{"compound": "ScNi2Al2", "space_group": "P4/nmm", "method": "r²SCAN", "Sc 3d partial density of states at the Fermi level per eV per Sc atom": 0.88, "Ni 3d partial density of states at the Fermi level per eV per Ni atom": 0.37, "Al 3p partial density of states at the Fermi level per eV per Al atom": 0.42}
{"compound": "tetragonal intermetallic Sc5Ru4Al", "space_group": "P4/mmm, #123", "method": "r²SCAN", "Sc–Ru nearest-neighbor distance [angstrom]": 2.69, "Sc–Al nearest-neighbor distance [angstrom]": 2.96}